First-principles data

bare tungsten(110), reaction [S]* + MoCl5 → Cl* + [S]MoCl4* at a full inhibitor layer of benzenethiol (bound by PhSH → C6H5* + S* + ½ H2; 2.0 per nm²), supercell area of 1.48 nm²; optB88-vdW//r2SCAN+rVV10 (remark: not checked against measurements; from a constrained structure, not a true saddle); transition-state energy relative to the separated reactants -1.23 eV; ΔE‡ (from the adsorbed state) 0.57 eV
clean (100)-oriented TiN surface, reaction Ru(dmbd)(CO)3 → Ru(dmbd)(CO)2* + CO* (Ru(dmbd)(CO)3 = tricarbonyl(2,3-dimethylbutadiene)ruthenium) at a full inhibitor layer of butanal (bound by butanal → C4H7O* + ½ H2; 5.6 per nm²), supercell area of 1.78 nm²; r2SCAN+rVV10 (remark: not checked against measurements; a higher saddle may lie on the way; from a constrained structure, not a true saddle; the inhibitors move aside, over an unknown barrier; the true top may be higher); transition-state energy relative to the separated reactants 2.36 eV; ΔE‡ (from the adsorbed state) 2.97 eV; ΔETS = ETS(with inhibitor) − ETS(without inhibitor), best site on each surface 3.35 eV
bare copper(111), reaction CoCp2 → Co(C5H5)* + C5H5* (CoCp2 = bis(cyclopentadienyl)cobalt) at a full inhibitor layer of aniline (bound by aniline → C6H6N* + ½ H2; 5.4 per nm²), less one molecule per cell,, supercell area of 1.48 nm²; rev-vdW-DF2//r2SCAN+rVV10 (remark: not checked against measurements; a surface atom is drawn up, over an unknown barrier; from a constrained structure, not a true saddle); transition-state energy relative to the separated reactants 3.47 eV; ΔE‡ (from the adsorbed state) 4.24 eV; ΔETS = ETS(with inhibitor) − ETS(without inhibitor), best site on each surface 2.73 eV
a-Si3N4 with an areal density of 4.3 per nm² for NH2 and 4.3 per nm² for NH, reaction [C5H7O2]* + MoO2Br2 → Br* + [C5H7O2]MoO2Br at a full inhibitor layer of acetylacetone (enol) (bound by Hacac + NH2* → C5H7O2* + NH3; 3.4 per nm²), less one molecule per cell,, supercell area of 1.16 nm²; optB88-vdW//r2SCAN+rVV10 (remark: not checked against measurements; its edge-sharing tetrahedra may be unusually reactive; one patch of a glass that a learned potential made; the slab has a lower form); transition-state energy relative to the separated reactants 1.63 eV; ΔE‡ (from the adsorbed state) 2.67 eV; reaction energy to the adsorbed products, relative to the separated reactants 0.17 eV; ΔE, separated reactants → separated products 0.30 eV
amorphous SiO2 surface with an OH density of 4.1 nm⁻², reaction [C4H7O2]* + HfCp(NMe2)3 → NMe2* + [C4H7O2]Hf(C5H5)(NMe2)2 (HfCp(NMe2)3 = (cyclopentadienyl)tris(dimethylamido)hafnium) at a full inhibitor layer of butanoic acid (bound by nPrCOOH + OH* → C4H7O2* + H2O; 3.4 per nm²), supercell area of 1.45 nm²; optB88-vdW//r2SCAN+rVV10 (remark: not checked against measurements; from a constrained structure, not a true saddle; one patch of a glass that a learned potential made; the slab has a lower form); transition-state energy relative to the separated reactants 0.89 eV; ΔE‡ (from the adsorbed state) 2.09 eV
amorphous TiO2 surface with an OH density of 4.1 nm⁻², reaction Ru(tmm)(CO)3 → Ru(tmm)(CO)2* + CO (Ru(tmm)(CO)3 = tricarbonyl(trimethylenemethane)ruthenium) at a full inhibitor layer of acetic acid (bound by AcOH + OH* → C2H3O2* + H2O; 4.1 per nm²), supercell area of 1.46 nm²; rev-vdW-DF2//r2SCAN+rVV10 (remark: not checked against measurements; an unconfirmed saddle; one patch of a glass that a learned potential made); transition-state energy relative to the separated reactants 1.28 eV; ΔE‡ (from the adsorbed state) 1.97 eV; ΔETS = ETS(with inhibitor) − ETS(without inhibitor), best site on each surface 0.23 eV
amorphous Al2O3 surface with an OH density of 7.2 nm⁻², reaction PCl3 → PCl2* + Cl*, supercell area of 1.11 nm²; r2SCAN+rVV10 (remark: this method missed its lab check on barriers; a lower path may exist; one patch of a glass that a learned potential made; the slab has a lower form); transition-state energy relative to the separated reactants 0.32 eV
Mo native oxide, modeled as a-MoO3 with 4.1 OH/nm², reaction O-H* + Hf(MeCp)2Me(OMe) → O-Hf(MeCp)2(OMe)* + CH4 (Hf(MeCp)2Me(OMe) = methoxo(methyl)bis(methylcyclopentadienyl)hafnium), supercell area of 1.46 nm²; r2SCAN+rVV10 (remark: this method missed its lab check on barriers; from a constrained structure, not a true saddle; one patch of a glass that a learned potential made); transition-state energy relative to the separated reactants -0.36 eV
Ge(111), with one H on each top Ge atom, etch step (*Ge)3Ge(OH) + HF(g) → (*Ge)2GeF(OH) + *GeH (HF breaking the Ge-Ge back bond), 1.25 nm² cell; HSE06-D3(BJ)//r2SCAN+rVV10 (remark: r2SCAN+rVV10 missed its lab check on barriers; a structure isn't fully relaxed); transition-state energy relative to the separated reactants 1.82 eV
bare ruthenium(0001), reaction Ru(EtCp)2 → C14H17Ru* + H* (by C-H scission; Ru(EtCp)2 = bis(ethylcyclopentadienyl)ruthenium) at a full inhibitor layer of butanoic acid (bound by nPrCOOH → C4H7O2* + ½ H2; 6.3 per nm²), less one molecule per cell,, supercell area of 1.57 nm²; optB88-vdW//r2SCAN+rVV10 (remark: not checked against measurements; an unconfirmed saddle; the inhibitors move aside, over an unknown barrier); transition-state energy relative to the separated reactants 1.80 eV; ΔE‡ (from the adsorbed state) 2.50 eV; ΔETS = ETS(with inhibitor) − ETS(without inhibitor), best site on each surface 3.48 eV
amorphous HfO2 surface with an OH density of 6.7 nm⁻², reaction O-H* + Hf(NMe2)4 → O-Hf(NMe2)3* + HNMe2 (Hf(NMe2)4 = tetrakis(dimethylamido)hafnium) at a full inhibitor layer of butylamine (bound by BuNH2 + OH* → C4H10N* + H2O; 4.2 per nm²), supercell area of 1.19 nm²; r2SCAN+rVV10 (remark: not checked against measurements; a surface atom is drawn up, over an unknown barrier; an unconfirmed saddle; one patch of a glass that a learned potential made); transition-state energy relative to the separated reactants 1.65 eV; ΔE‡ (from the adsorbed state) 2.39 eV; ΔETS = ETS(with inhibitor) − ETS(without inhibitor), best site on each surface 3.70 eV
disordered RuO2 layer on Ru(0001), with 3.8 OH per nm² (a model of ruthenium's native oxide), reaction Ru(tmm)(CO)3 → Ru(tmm)(CO)2* + CO* (and then CO leaves to the gas; Ru(tmm)(CO)3 = tricarbonyl(trimethylenemethane)ruthenium), supercell area of 1.57 nm²; r2SCAN+rVV10 (remark: this method missed its lab check on barriers; one patch of a glass that a learned potential made); transition-state energy relative to the separated reactants 0.23 eV
Hf2Si2O5N2 glass, reaction Si-N + H2O → Si-OH + H-N of one molecule with one Si-N bond, at one 1.78 Å bond picked for a low transition state and for a low product, with the attacked Si bonded to 3 O and 1 N, and the leaving N to 3 Si at angles of 116° and 120° to the bond; r2SCAN+rVV10 (remark: barely checked against measurements; a learned potential made the glass; probably about 0.2 eV too low, to judge by coupled cluster on molecules; the search is unsure in glasses with a metal); transition-state energy relative to the gas-phase molecule and pristine glass -0.28 eV; Ea (from the molecule's lowest state next to the bond) 0.17 eV
porous organosilicate glass (SiCOH) with a CH3:Si ratio of 2:3 (Si27C18O45H54 model), reaction Si-O + HBr → Si-Br + H-O of one molecule with one Si-O bond, for one 1.64 Å Si–O bond selected for low transition-state energy, attacked Si coordinated by 3 O and 1 C, leaving O by 2 Si, Si–O–Si angle 128°; r2SCAN on r2SCAN+rVV10 geometries (remark: barely checked against measurements; the glass is a bond-switching model; probably about 0.2 eV too low, to judge by coupled cluster on molecules); transition-state energy relative to the gas-phase molecule and pristine glass 0.96 eV; Ea (from the molecule's lowest state next to the bond) 1.13 eV
bare Mo(110), reaction Ru(EtCp)2 → C14H17Ru* + H* (by C-H scission; Ru(EtCp)2 = bis(ethylcyclopentadienyl)ruthenium) at a full inhibitor layer of ethanol (bound by EtOH → C2H5O* + ½ H2; 5.9 per nm²), less one molecule per cell,, 1.54 nm² cell; optB88-vdW//r2SCAN+rVV10 (remark: not checked against measurements; the reference layer relaxed to a lower form); transition-state energy relative to the separated reactants 0.47 eV; ΔE‡ (from the adsorbed state) 1.28 eV; ΔETS = ETS(with inhibitor) − ETS(without inhibitor), best site on each surface 2.96 eV; reaction energy to the adsorbed products, relative to the separated reactants -0.70 eV
borophosphosilicate glass with three B and two P to 14 Si (modelled as Si28B6P4O75), reaction P-O + H2O → P-OH + H-O of one molecule with one P-O bond, at one 1.56 Å bond picked as typical, with the attacked P bonded to 4 O, and the leaving O to 1 P and 1 Si at an angle of 151° to the bond; r2SCAN+rVV10 (remark: barely checked against measurements; the glass is a bond-switching model; other bonds change too; probably about 0.2 eV too low, to judge by coupled cluster on molecules; the highest of 2 saddles; the H passes by way of another atom; a higher saddle may lie on the way); transition-state energy relative to the gas-phase molecule and pristine glass 1.19 eV
bridged organosilica glass (SiCOH) with 25% CH2 and 75% O bridges (simulated as Si32C16O48H32), reaction Si-O + H2O → Si-OH + H-O of one molecule with one Si-O bond, one representative site, d(Si–O) = 1.63 Å, ∠Si–O–Si = 144°, attacked Si bound to 4 O, leaving O to 2 Si; PBE0-D3(BJ) on r2SCAN+rVV10 geometries (remark: barely checked against measurements; the glass is a bond-switching model; probably about 0.2 eV too low, to judge by coupled cluster on molecules); transition-state energy relative to the gas-phase molecule and pristine glass 1.56 eV; Ea (from the molecule's lowest state next to the bond) 1.96 eV
Cu2O(100) model of the Cu native oxide, with 5.6 bridging OH sites per nm², reaction Hf(NMe2)4 → Hf(NMe2)3* + NMe2* (Hf(NMe2)4 = tetrakis(dimethylamido)hafnium) at a full inhibitor layer of aniline (bound by aniline + OH* → C6H6N* + H2O; 4.2 per nm²), supercell area of 1.43 nm²; r2SCAN+rVV10 (remark: not checked against measurements; from a constrained structure, not a true saddle); transition-state energy relative to the separated reactants 4.22 eV; ΔE‡ (from the adsorbed state) 4.97 eV